Computed values

We ran rev-vdW-DF2 on an yttrium substitutional on lanthanum (Y_{La}) (next to 4 Ag, 6 La and 4 Mg) in AgLa3Mg2 [C2/m] (substitution level 1/12) and found that its mean density of states in a window of roughly ±0.4 eV centred on EF is 1.024 states/eV per atom.